Computed values

Task: estimate the rev-vdW-DF2 result for an ordered monolayer of the carboxylic acid C13H26O2 (R-COOH → RCOO* + ½ H2, R = dodecyl) on adsorbate-free Cu(100) surface (3.94 molecules per square nanometre, with 1 in the computational cell).
Answer: count of tail torsion angles in the gauche state 0 per cell, average number of bonds formed with the substrate 3 per molecule and mean bond length between adsorbate O and surface Cu 2.07 Å

Task: estimate the rev-vdW-DF2 result for an ordered monolayer of the phosphonic acid C4H11O3P (R-PO(OH)2 → RPO3H* + ½ H2, R = butyl) on bare W(110) (4.04 molecules per nm², 2 per cell).
Answer: count of tail torsion angles in the gauche state 0 per cell, average number of bonds formed with the substrate 3 per molecule and mean bond length between adsorbate O and surface W 2.28 Å

Task: estimate the rev-vdW-DF2 result for an ordered monolayer of the phosphonic acid C10H6F17O3P (R-PO(OH)2 → RPO3H* + H*, R = 1H,1H,2H,2H-perfluorodecyl, H* on a surface anion) on clean Cu$_2$O(111) surface (1.61 molecules per square nanometre, with 1 in the computational cell) (remark: a non-stoichiometric surface may be more stable; protons moved, so the layer isn't quite the equation's product; includes a rearrangement of the surface).
Answer: count of tail torsion angles in the gauche state 1 per cell, average number of bonds formed with the substrate 1 per molecule and bond length between the molecule's anchoring O atom and the substrate Cu 1.85 Å

Q: What does rev-vdW-DF2 give for an ordered monolayer of the thiol C10H5F17S (R-SH → RS* + H*, R = 1H,1H,2H,2H-perfluorodecyl, H* on a surface anion) on clean monoclinic ZrO$_2$($\bar{1}$11) (2.25 molecules per square nanometre, with 1 in the computational cell)?
A: The count of tail torsion angles in the gauche state is 0 per cell, the average number of bonds formed with the substrate is 2 per molecule and the mean bond length between adsorbate S and surface Zr is 2.76 Å.

Q: What does rev-vdW-DF2 give for an ordered monolayer of the phosphonic acid C10H6F17O3P (R-PO(OH)2 → RPO3H* + ½ H2, R = 1H,1H,2H,2H-perfluorodecyl) on adsorbate-free Au(111) surface (2.75 molecules per square nanometre, with 1 in the computational cell) (remark: without the herringbone reconstruction)?
A: The count of tail torsion angles in the gauche state is 0 per cell, the average number of bonds formed with the substrate is 2 per molecule and the mean bond length between adsorbate O and surface Au is 2.30 Å.

Task: estimate the rev-vdW-DF2 result for an ordered monolayer of the carboxylic acid C12H24O2 (R-COOH → RCOO* + ½ H2, R = undecyl) on bare Ru(0001) (5.29 molecules per nm², 1 per cell).
Answer: count of tail torsion angles in the gauche state 0 per cell, average number of bonds formed with the substrate 2 per molecule and mean bond length between adsorbate O and surface Ru 2.10 Å

Q: What does rev-vdW-DF2 give for an ordered monolayer of the amine C18H39N (R-NH2 → RNH2*, R = octadecyl) on Al$_2$O$_3$(0001) (α phase, clean surface) (3.41 molecules per square nanometre, with 2 in the computational cell)?
A: The count of tail torsion angles in the gauche state is 0 per cell, the average number of bonds formed with the substrate is 1 per molecule and the mean bond length between adsorbate N and surface Al is 2.02 Å.

Task: estimate the rev-vdW-DF2 result for an ordered monolayer of the silanetriol C11H26O3Si (O-H* + R-Si(OH)3 → O-Si(OH)2R* + H2O, R = undecyl) on β-Si$_3$N$_4$(0001) terminated with 6.0 OH nm⁻² and 6.0 NH nm⁻² (4 molecules per square nanometre, with 2 in the computational cell) (remark: the silanes aren't cross-linked).
Answer: count of tail torsion angles in the gauche state 0 per cell, average number of bonds formed with the substrate 1 per molecule and mean bond length between adsorbate Si and surface O 1.65 Å

Task: estimate the rev-vdW-DF2 result for an ordered monolayer of the phosphonic acid C10H6F17O3P (R-PO(OH)2 → RPO3H* + H*, R = 1H,1H,2H,2H-perfluorodecyl, H* on a surface anion) on clean (101) facet of anatase-phase TiO$_2$ (3.45 molecules per square nanometre, with 2 in the computational cell).
Answer: count of tail torsion angles in the gauche state 0 per cell, average number of bonds formed with the substrate 1.5 per molecule and mean bond length between adsorbate O and surface Ti 2.02 Å

Q: What does rev-vdW-DF2 give for an ordered monolayer of the phosphonic acid C18H39O3P (R-PO(OH)2 → RPO3* + H2, R = octadecyl) on bare Mo(110) (4.09 molecules per nm², 2 per cell)?
A: The count of tail torsion angles in the gauche state is 0 per cell, the average number of bonds formed with the substrate is 4 per molecule and the mean bond length between adsorbate O and surface Mo is 2.18 Å.

Task: estimate the rev-vdW-DF2 result for an ordered monolayer of the carboxylic acid C12H22O2 (R-COOH → RCOO* + H*, R = undec-10-enyl, H* on a surface anion) on clean monoclinic HfO$_2$($\bar{1}$11) (2.29 molecules per square nanometre, with 1 in the computational cell).
Answer: count of tail torsion angles in the gauche state 0 per cell, average number of bonds formed with the substrate 2 per molecule and mean bond length between adsorbate O and surface Hf 2.20 Å

Task: estimate the rev-vdW-DF2 result for an ordered monolayer of the thiol C12H26S (R-SH → RS* + H*, R = dodecyl, H* on a surface anion) on clean GaN(10$\bar{1}$0) surface (4.06 molecules per square nanometre, with 2 in the computational cell).
Answer: count of tail torsion angles in the gauche state 0 per cell, average number of bonds formed with the substrate 1.5 per molecule and mean bond length between adsorbate S and surface Ga 2.42 Å